| compound | system | method | remark | forward intrinsic coercive field (maximum-slope estimate from the switching path) [MV/cm] | backward intrinsic coercive field (maximum-slope estimate from the switching path) [MV/cm] |
|---|---|---|---|---|---|
| polar o-ZrO2 with 3.12% of the cations replaced by Mg and 1.56% of the O sites left vacant as compensation | (001) epitaxial film, biaxial strain of +1%, alloy modelled by one Zr31MgO63 SQS, spatially uniform switching via a tetragonal structure | LDA | the same calculation in r2SCAN+rVV10 missed its lab check; real films switch at far lower fields | 8.3 | 7.1 |
| wz-AlN with Hf and compensating vacancies on 18.8% and 6.25% of the cation lattice sites, respectively | zero stress, one Al36Hf9N48 SQS supercell, coherent switching path through the planar layered-hexagonal structure | PBEsol | the same calculation in r2SCAN+rVV10 missed its lab check; real films switch at far lower fields | 10.0 | 11.4 |
| Ge-substituted Pca2₁ Hf0.5Zr0.5O2, 6.25% of cation sites | (111) epitaxial film, biaxial strain of -2%, alloy modelled by one Hf15Zr15Ge2O64 SQS, spatially uniform switching via a tetragonal structure | r2SCAN+rVV10 | this method missed its lab check; the path passes a structure below both polar states; the tetragonal structure is distorted; real films switch at far lower fields | 13.3 | 8.9 |
| polar o-Hf0.5Zr0.5O2 with 6.25% of the cations replaced by Sc and 1.56% of the O sites left vacant as compensation | (001) epitaxial film, biaxial strain of -1%, alloy modelled by one Hf15Zr15Sc2O63 SQS, spatially uniform switching via a tetragonal structure | r2SCAN+rVV10 | this method missed its lab check; real films switch at far lower fields | 11.7 | 11.0 |
| wurtzite AlN with Y on 16.7% of the cation sites | (0001) film at +1% biaxial strain, one quasi-random Al40Y8N48 cell, uniform polarization reversal through the layered hexagonal structure | PBEsol | the same calculation in r2SCAN+rVV10 missed its lab check; real films switch at far lower fields | 26.0 | 25.8 |
| Si-substituted Pca2₁ ZrO2, 6.25% of cation sites | (111) epitaxial film, biaxial strain of +1%, alloy modelled by one Zr30Si2O64 SQS, spatially uniform switching via a tetragonal structure | LDA | the same calculation in r2SCAN+rVV10 missed its lab check; the polar phase is strongly distorted; real films switch at far lower fields | 10.6 | 21.6 |
| Ca and Zr co-doped wurtzite AlN (8.33% and 8.33% of cation sites, respectively) | zero stress, one Al40Ca4Zr4N48 SQS supercell, coherent switching path through the planar layered-hexagonal structure | r2SCAN+rVV10 | this method missed its lab check; real films switch at far lower fields | 24.2 | 22.4 |
| Ti-substituted Pca2₁ HfO2, 6.25% of cation sites | ε = -3% (biaxial), (111) film, Hf30Ti2O64 SQS supercell, uniform P reversal, oxygen moving across the cation planes via a Pbcm structure | r2SCAN | the same calculation in r2SCAN+rVV10 missed its lab check; real films switch at far lower fields | 17.2 | 16.0 |
| polar orthorhombic (Pca21) HfO2 with La on 6.25% of the cation sites and F on 3.12% of the anion sites | stress-free, one quasi-random Hf30La2O62F2 cell, uniform polarization reversal through the tetragonal structure | r2SCAN+rVV10 | this method missed its lab check; the tetragonal structure is distorted; real films switch at far lower fields | 15.8 | 14.9 |
| wurtzite GaN doped with 33.3% Y on the cation sites | (0001) film, -2% biaxial strain, Ga32Y16N48 SQS cell, homogeneous polarization switching via the h-BN-like structure | r2SCAN+rVV10 | this method missed its lab check; real films switch at far lower fields | 33.3 | 36.8 |
| La–Sc co-doped polar o-phase Hf0.5Zr0.5O2 (Pca2_1) with La on 3.12% and Sc on 3.12% of cation sites, compensated by vacancies on 1.56% of O sites | no applied stress, one quasirandom Hf15Zr15LaScO63 supercell, single-domain homogeneous reversal by way of the T phase (P4_2/nmc) | PBEsol | the same calculation in r2SCAN+rVV10 missed its lab check; the tetragonal structure is distorted; real films switch at far lower fields | 15.9 | 10.6 |
| polar o-phase of Hf0.5Zr0.5O2 (Pca2₁) | (111) film with εxx = εyy = +2% in the film plane, one Hf16Zr16O64 SQS supercell, homogeneous reversal, former spacer layers carrying the polarization afterwards and former polar layers acting as spacers | r2SCAN | the same calculation in r2SCAN+rVV10 missed its lab check; another path to the same state is lower; real films switch at far lower fields | 11.2 | 11.3 |
| polar o-phase of ZrO2 (Pca2₁) | (001) film, 0% biaxial strain, homogeneous switching with exchange of the polar and spacer layers | r2SCAN+rVV10 | this method missed its lab check; real films switch at far lower fields | 10.9 | 10.8 |
| Te-substituted Pca2₁ ZrO2, 12.5% of cation sites | 0 GPa, one Zr28Te4O64 quasirandom supercell, spatially uniform +P to −P switching, cross-plane oxygen motion through Pbcm | r2SCAN+rVV10 | this method missed its lab check; real films switch at far lower fields | 16.2 | 17.2 |
| wurtzite GaN with Zn on 8.33% of the cation sites and Ta on 4.17% of the cation sites | stress-free, one quasi-random Ga42Zn4Ta2N48 cell, uniform polarization reversal through the layered hexagonal structure | r2SCAN | the same calculation in r2SCAN+rVV10 missed its lab check; real films switch at far lower fields | 33.0 | 33.8 |
| Zn and Hf co-doped wurtzite AlN (16.7% and 16.7% of cation sites, respectively) | zero stress, one Al32Zn8Hf8N48 SQS supercell, coherent switching path through the planar layered-hexagonal structure | LDA | the same calculation in r2SCAN+rVV10 missed its lab check; real films switch at far lower fields | 17.2 | 17.1 |
| polar o-Hf0.5Zr0.5O2 with 3.12% of the cations replaced by Mg and 1.56% of the O sites left vacant as compensation | unstressed, a single quasi-random Zr16Hf15MgO63 supercell, uniform P reversal in which polar and spacer layers trade places | PBEsol | the same calculation in r2SCAN+rVV10 missed its lab check; another path to the same state is lower; real films switch at far lower fields | 17.0 | 14.0 |
| wurtzite GaN with La on 16.7% of the cation sites | (0001) film at 0% biaxial strain, one quasi-random Ga40La8N48 cell, uniform polarization reversal through the layered hexagonal structure | r2SCAN | the same calculation in r2SCAN+rVV10 missed its lab check; real films switch at far lower fields | 37.6 | 38.5 |
| Mg and Hf co-doped wurtzite GaN (12.5% and 12.5% of cation sites, respectively) | zero stress, one Ga36Mg6Hf6N48 SQS supercell, coherent switching path through the planar layered-hexagonal structure | r2SCAN+rVV10 | this method missed its lab check; real films switch at far lower fields | 24.6 | 25.8 |
| Pca2₁ HfO2 with Lu on 12.5% and Nb on 12.5% of the cation sites | unstressed, a single quasi-random Hf24Lu4Nb4O64 supercell, uniform P reversal in which polar and spacer layers trade places | PBEsol | the same calculation in r2SCAN+rVV10 missed its lab check; another path to the same state is lower; real films switch at far lower fields | 12.8 | 14.0 |
| La–Al co-doped polar o-phase Hf0.5Zr0.5O2 (Pca2_1) with La on 3.12% and Al on 3.12% of cation sites, compensated by vacancies on 1.56% of O sites | no applied stress, one quasirandom Hf15Zr15LaAlO63 supercell, single-domain homogeneous reversal by way of the T phase (P4_2/nmc) | PBEsol | the same calculation in r2SCAN+rVV10 missed its lab check; the tetragonal structure is distorted; real films switch at far lower fields | 17.2 | 9.1 |
| polar orthorhombic (Pca21) HfO2 with In on 12.5% of the cation sites and Nb on 12.5% of the cation sites | stress-free, one quasi-random Hf24In4Nb4O64 cell, uniform polarization reversal through the tetragonal structure | LDA | the same calculation in r2SCAN+rVV10 missed its lab check; the tetragonal structure is no minimum here, so the path may pass by others; real films switch at far lower fields | 14.0 | 14.5 |
| polar o-Hf0.5Zr0.5O2 with 6.25% of the cations replaced by Al and 1.56% of the O sites left vacant as compensation | (111) epitaxial film, biaxial strain of +2%, alloy modelled by one Hf15Zr15Al2O63 SQS, spatially uniform switching via a tetragonal structure | r2SCAN+rVV10 | this method missed its lab check; the tetragonal structure is distorted; real films switch at far lower fields | 8.5 | 6.2 |
| polar o-HfO2 with 12.5% of the cations replaced by Yb and 3.12% of the O sites left vacant as compensation | unstressed, a single quasi-random Hf28Yb4O62 supercell, uniform P reversal in which polar and spacer layers trade places | PBEsol | the same calculation in r2SCAN+rVV10 missed its lab check; real films switch at far lower fields | 9.0 | 4.2 |